Crystal & Space group & System & Theory & Remark & Result \\
\hline
amorphous In-Zn oxide (In:Zn = 2:1) & - & Zn atom (bonded to 5 O; 3.69 Å from the defect) at interstitial H (charge -1; as H on metal; nearest metals Zn at 1.7 Å, In at 2.1 Å, In at 2.2 Å, In at 3.0 Å and In at 3.0 Å) & LAK on r2SCAN geometries & such values missed their lab check; a learned potential made the glass; usually not the lowest form at this charge & C_Q(⁶⁷Zn) 14.4 MHz \\
AlN & F-43m & Si on N's site at the intrinsic stacking fault on (111), charge -1, relative to its site in the bulk on the polar fault's lower-energy side & r2SCAN (VASP) & not checked against measurements; uncertain by about 0.02 eV from the potential step across the fault & site energy at 0.3 Å from the fault center toward the anion face (hexagonal stacking) 0.530 eV; site energy at 2.2 Å from the fault center toward the cation face (hexagonal stacking) 0.654 eV; site energy E_site in cubic (ABC) stacking at a distance of 2.8 Å from the central plane of the fault in the anion-face direction 0.086 eV; E_site at d = 4.7 Å from the fault center (cation-face side, cubic layer) 0.485 eV; E_site at d = 12.3 Å from the fault center (cation-face side, cubic layer) 0.523 eV \\
α-quartz SiO2 & P3221 & P on Si's site next to Zr on Si's site, charge 0, spin 1/2, about C1 symmetry, nucleus: Si with 4 O at 1.61 to 1.63 Å, 3.02 Å from the atom with the most spin & HSE06 & this charge is never the stable one & N↑ − N↓ in the atom's Voronoi cell 0.012 electrons; spin-up minus spin-down s occupation in the atom's PAW sphere 0.003 electrons; p-projected spin magnetization within the atom's PAW sphere 0.006 electrons; d-projected spin magnetization within the atom's PAW sphere 0.004 electrons \\
gaseous Te(tBu)2 & - & name: bis(tert-butyl)tellurium & G0W0@ωB97X-D3(BJ)//ωB97X-D3(BJ) & - & ionization energy of occupied level 1, counted from the highest, degenerate levels grouped 7.4 eV \\
the reactant complex of the gas-phase oxidative addition Ir(C2H4)Cp + N2H4 → Ir(C2H4)(NH2)2Cp & - & singlet & ωB97M-V//ωB97X-D3(BJ) & not checked against measurements & relative enthalpy at 298 K (vs. separated reactants) -140.8 kJ mol⁻¹ \\
monoclinic zirconium(IV) oxide & - & N_O–La_Zr pair, charge +1, spin 1/2, on the O site with 3 Zr at a mean 2.09 Å, about C1 symmetry, nucleus: N with 1 O at 1.38 Å, 2 Zr at 2.18 to 2.31 Å and 1 La at 2.94 Å, part of the defect and with the most spin & HSE06 & - & ¹⁴N Fermi contact hyperfine constant 31.5 MHz; ¹⁴N anisotropic hyperfine constant b (A∥ = a + 2b) 39.7 MHz; ¹⁴N quadrupole coupling constant e²qQ/h -6.66 MHz; EFG asymmetry parameter η 0.53; N↑ − N↓ in the atom's Voronoi cell 0.774 electrons; spin-up minus spin-down s occupation in the atom's PAW sphere 0.021 electrons \\
intermediate species in the gas-phase formation of Ti(GeH₂F)F₃ from TiF₄ and GeH₂ via insertion & - & singlet, not on the pathway, new bonds present alongside those to be cleaved & r2SCAN-D4//ωB97X-D3(BJ) & not checked against measurements & relative enthalpy at 298 K (vs. separated reactants) -75.6 kJ mol⁻¹ \\
low-density a-InGaZnO₄ model with ρ = 5.53 g·cm⁻³ & - & Zn atom (neighbours O at 1.87 and 1.98 Å; H at 1.59 Å; nearest metal Zn at 2.64 Å; 1.59 Å from the defect) at an O vacancy holding one H (charge -1; as H on metal; the missing O was bonded to 1 Ga and 2 Zn; nearest metals Zn at 1.2 Å, Zn at 1.8 Å, Ga at 1.9 Å, Zn at 3.3 Å and Ga at 3.8 Å) & LAK ΔSCF on r2SCAN geometries & not checked against measurements; a learned potential made the glass; it may ionize in a larger cell; metals trap two of the electrons, and in HSE06 such forms are almost never as stable as charge +1; without the cell's charged background, about 0.2 eV higher per unit of positive charge & ΔBE(Zn 2p) relative to the Zn mean in the defect-free film 0.16 eV \\
aluminium arsenide & - & O_As defect, M_tot = 1 μ_B at q = 0, M_tot = 0 μ_B at q = -1 & HISS & one vibration describes it poorly; such barriers missed their lab check, and real ones can be far lower & classical electron-capture energy barrier from the crossing of the configuration-coordinate curves, initial charge 0 0.01 eV; Marcus barrier height for electron trapping at the defect with charge 0 0.02 eV; non-radiative hole-capture barrier by Marcus theory, starting from charge state -1 0.21 eV \\
wurtzite Al₀.₆₇Sc₀.₃₃N(0001) capacitor with short-circuited Pt(111) electrodes & - & 8-cation-plane film, zigzag-chain ordered alloy, fcc Pt electrodes strained in-plane to match the film, sharp interfaces, single domain, Ru monolayer in place of the interfacial Pt plane of the top electrode, P directed toward the top interface & PBEsol on r2SCAN+rVV10 geometries & the same calculation in HSE06 missed its lab check & n-type SBH (polarization away from the interface) 1.51 eV; n-type SBH (polarization into the interface) 1.52 eV; EF − EV at the interface that the polarisation points away from 1.29 eV; Φp (P pointing toward the interface) 1.28 eV \\
Langmuir–Hinshelwood step SiH₄* + Cl* → SiH₃* + HCl* on the (211) surface of Rh precovered with 5.6 Cl per nm² & - & supercell area of 1.07 nm² & rev-vdW-DF2 & not checked against measurements; an adsorbed state may be short-lived; only a state on top of the layer, and a chemisorbed one may have been missed; it may split as it lands & reaction energy E_rxn, non-interacting separate adsorbates -1.77 eV \\
Si3N4 on Si(001) & - & N atom (bonded to 3 Si at 1.74 to 1.78 Å; 4.3 Å from the defect's centre; 4.5 Å into the amorphous Si3N4 from the interface) at an N vacancy (charge +1; 1.6 Å into the amorphous Si3N4 from the interface) in a stack & HSE06 & one small model of the interface & q_N (IAO, ground state) -1.07 e \\
reaction SiH4* + F* → SiH3* + HF* on Si-terminated MnP-type RhSi(011) (axes b < a < c) precovered with 10.1 F per nm² & - & supercell area of 1.58 nm² & harmonic transition-state theory on r2SCAN+rVV10//rev-vdW-DF2 & the same calculation in rev-vdW-DF2 missed its lab check on clean surfaces' barriers; the surface itself rearranges; the layer rearranges into a lower form than its reference; an adsorbed state may be short-lived; it may split as it lands; the layer has a lower arrangement that the search missed; the barrier may be too high, as the path starts above the reactants' lowest state; may include a further rebuilding of the surface & log10 of the forward rate constant in site⁻¹ s⁻¹ at 200 °C and unit coverages -12.2; log10 of the forward rate constant in site⁻¹ s⁻¹ at 300 °C and unit coverages -7.9; log10 of the forward rate constant in site⁻¹ s⁻¹ at 400 °C and unit coverages -4.8 \\
hydroxyl-covered α-Al₂O₃(0001) surface bearing 15.3 bridging OH groups nm⁻² & - & reaction O-AlMeCl* + O3 → O-AlCl(CH2-OOOH)* (oxidant's insertion; following O-H* + AlMe2Cl → O-AlMeCl* + CH4; the grafted Al is bonded to one O and two OH of the surface), 1.37 nm² supercell & RPBE//r2SCAN+rVV10 & not checked against measurements; a barrierless path may exist; one determinant describes ozone poorly & transition-state energy relative to the adsorbed state 0.56 eV; saddle-point energy relative to the separated reactants 0.66 eV; reverse reaction barrier 2.02 eV; maximum uphill energy along the reaction pathway, from any state to any later one 0.66 eV \\
atomic O adlayer on Ir(100) & - & supercell area of 1.19 nm² & rev-vdW-DF2 & - & work function Φ at 0.8 nm⁻² 5.88 eV; average Bader charge per adsorbate at a coverage of 0.8 nm⁻² -0.73 e; work function Φ at 2.5 nm⁻² 6.03 eV; average Bader charge per adsorbate at a coverage of 2.5 nm⁻² -0.73 e; work function Φ at 5.0 nm⁻² 6.29 eV; average Bader charge per adsorbate at a coverage of 5.0 nm⁻² -0.71 e \\
cubic carbon & Fd3̄m, #227 & Nb_C defect, charge -1, spin 1, about Td symmetry, nucleus: Nb with 12 C at 1.90 to 2.59 Å, part of the defect and with the most spin & PBEsol on HSE06 geometries & transition-metal guests' couplings missed their lab check; the orbital term is left out, and may be large & dipolar ⁹³Nb hyperfine coupling T (A∥ = A_iso + 2T) 0.00 MHz \\
indium monophosphide & - & V_P–N_P pair, charge state -1 & r2SCAN & - & Bader charge of one In atom 1.0 Å from the defect center 0.68 e; Bader charge of one In atom 2.7 Å from the defect center 0.60 e; Bader charge of one In atom 3.0 Å from the defect center 0.96 e; Bader charge of one In atom 3.1 Å from the defect center 0.95 e; Bader charge of one In atom 3.2 Å from the defect center 0.59 e; mean Bader charge on 2 P atoms at 3.3 Å from the defect centre -0.83 e \\
beta-trisilicon tetranitride & - & Ag_Si defect, charge -1, spin 1, about Cs symmetry, nucleus: Si with 4 N at 1.64 to 1.75 Å, 3.0 Å from the atom with the most spin, mean of 2 alike & r2SCAN on HSE06 geometries & the isotropic part lacks core polarization & ²⁹Si Fermi contact term 4.04 MHz; anisotropic part b of the silicon-29 hyperfine interaction (where A∥ = a + 2b) -0.31 MHz \\
zircon-type hafnium(IV) silicate & - & Sn_Hf defect, M_tot = 1 μ_B at q = -1, M_tot = 0 μ_B at q = -2 & HSE06 & one charge is never the lowest (negative U); such values missed their lab check & emission linewidth at 0 K for electron capture by the -1 charge state 0.63 eV; emission linewidth at 0 K for hole capture by the -2 charge state 0.61 eV \\
vapor-phase ligand metathesis of WO₂Cl₂ with GeH₄ giving WH(O)₂Cl and GeH₃Cl & - & - & ωB97X-D3(BJ) & - & activation entropy ΔS‡ at 298 K and 1 bar for the singlet pathway from isolated reactants -141.1 J/(mol K); zero-point energy correction to the activation enthalpy from separated reactants (singlet pathway) 6.3 kJ mol⁻¹ \\
gallium mononitride & - & S_N–B_Ga pair, charge +1, atom: S with 1 B at 2.08 Å and 3 Ga at 2.27 to 2.28 Å, part of the defect & r2SCAN & - & ground-state Bader charge of S -1.03 e \\
nitrogen interstitial close to the SiO₂/Si₃N₄ interface & - & 1.1 Å deep in a-SiO₂ from interface 2, 1 N + 1 Si bonded in charge state +1, 3 Si bonded in charge state -3 & HISS & one site in one model; includes a wider rearrangement of the stack; the defect moves or rebonds away from this site; not converged with the cell's size; an unsure charge correction; the same calculation in HSE06 missed its lab check & E(-1/-3) − EV, with EV of amorphous Si₃N₄ 3.28 eV \\
interstitial B at the IrAl(110)/O-terminated α-quartz SiO₂(0001) interface & - & minimum-energy site, areal solute density 1/1.27 nm⁻², commensurate 10:6 surface cells, θ = 0°, ε(SiO₂) = 1.4%, -0.6% & r2SCAN & an idealized interface, with no sites tried inside the SiO2; the partner has distorted; the host has moments that may be an artifact & nearest O neighbor distance of the B solute 1.33 Å; net Bader charge of the B solute 1.16 e; Voronoi cell volume of the B solute 13.1 Å^3 \\
amorphous Ga-Zn-O with Ga:Zn = 1:5 & - & Zn atom (bonded to 4 O; 3.53 Å from the defect) at an O vacancy (charge 0; the missing O was bonded to 1 Ga and 2 Zn; nearest metals Ga at 1.5 Å, Zn at 1.5 Å, Zn at 1.8 Å, Ga at 3.1 Å and Zn at 3.2 Å) & r2SCAN & such values missed their lab check; a learned potential made the glass & C_Q(⁶⁷Zn) -16.5 MHz; EFG asymmetry parameter η 0.56 \\
gaseous Ga(OMe)3 & - & name: trimethoxogallium & G0W0@ωB97X-D3(BJ)//ωB97X-D3(BJ) & not checked against measurements & ionization energy of occupied level 8, counted from the highest, degenerate levels grouped 15.9 eV; ionization energy of occupied level 9, counted from the highest, degenerate levels grouped 17.0 eV; ionization energy of occupied level 10, counted from the highest, degenerate levels grouped 21.9 eV; ionization energy of occupied level 11, counted from the highest, degenerate levels grouped 22.1 eV; ionization energy of occupied level 12, counted from the highest, degenerate levels grouped 26.7 eV; ionization energy of occupied level 13, counted from the highest, degenerate levels grouped 30.6 eV \\
the gas-phase silylation Sn(CH3)4 + Si2H6 → Sn(SiH3)(CH3)3 + SiH3CH3 & - & - & ωB97M-V//ωB97X-D3(BJ) & not checked against measurements & enthalpy of the singlet transition state relative to the separated reactants at 298 K 271.0 kJ mol⁻¹ \\
non-polar orthorhombic (Pbcn) HfO2 with Si on 6.25% of the cation sites and Sn on 6.25% of the cation sites & - & stress-free, one quasi-random Hf28Si2Sn2O64 cell & PBEsol & not checked against measurements; the polar phase is strongly distorted & energy difference from the polar Pca2_1 phase, E − E(Pca2_1) 8.5 meV per formula unit \\
(110) surface of molybdenum, initially bare, with 4.8 fluorine atoms added per square nanometer & - & recoil ejection of MoF from the surface, recoil of 9.81 eV along the outward normal given to the entire MoF group with the ligands it shares with neighbours, 10 Mo–Mo, 1 Mo–F and 2 F–Mo surface bonds, Mo 1.37 Å beneath the top atom, cell area 0.84 nm², 0 K, one trajectory & r2SCAN molecular dynamics & - & atomic-sphere magnetic moment of the MoF group at t = 14.33 fs 0.00 Bohr magnetons; atomic-sphere magnetic moment of the MoF group at t = 29.41 fs 2.16 Bohr magnetons; atomic-sphere magnetic moment of the MoF group at t = 46.13 fs 2.94 Bohr magnetons; atomic-sphere magnetic moment of the MoF group at t = 63.99 fs 3.40 Bohr magnetons; atomic-sphere magnetic moment of the MoF group at t = 86.7 fs 3.73 Bohr magnetons; atomic-sphere magnetic moment of the MoF group at t = 112.85 fs 3.61 Bohr magnetons \\
cubic columbium & Im3̄m, #229 & Ag hopping between interstitial positions & PBEsol on r2SCAN geometries & not checked against measurements; activation energies built on it missed their lab check & 3D migration barrier 0.20 eV \\
borosilicate glass with four B to 15 Si (modelled as Si30B8O72) & - & reaction Si-O + NH3 → Si-NH2 + H-O of one molecule with one Si-O bond, at one 1.63 Å bond picked for a low transition state and for a low product, with the attacked Si bonded to 4 O, and the leaving O to 1 B and 1 Si at an angle of 137° to the bond & transition-state theory on r2SCAN+rVV10 & not checked against measurements; the glass is a bond-switching model; no tunnelling or back reaction & log10 of the frequency factor in s⁻¹ at 900 °C, zero-point term included 12.6 \\
the gas-phase protolysis NbH3Cp2 + HCl → NbH2Cp2Cl + H2 & - & - & transition-state theory with Eckart tunneling on ωB97M-V//ωB97X-D3(BJ) & this method missed its lab check on rates & log10 of the high-pressure-limit rate constant (cm³ molecule⁻¹ s⁻¹) at 100 °C -22.2; log10 of the high-pressure-limit rate constant (cm³ molecule⁻¹ s⁻¹) at 200 °C -20.2; log10 of the high-pressure-limit rate constant (cm³ molecule⁻¹ s⁻¹) at 300 °C -18.7; log10 of the high-pressure-limit rate constant (cm³ molecule⁻¹ s⁻¹) at 400 °C -17.7 \\
gas-phase protolysis Ru(acac)2(CO)2 + HCl → Ru(acac)Cl(CO)2 + Hacac & - & Hacac: acetylacetone (enol), acac: acetylacetonate & ωB97X-D3(BJ) (ωB97X-V for some structures) & - & activation entropy ΔS‡ at 298 K and 1 bar for the singlet pathway from isolated reactants -144.2 J/(mol K); zero-point energy correction to the activation enthalpy from separated reactants (singlet pathway) 6.9 kJ mol⁻¹ \\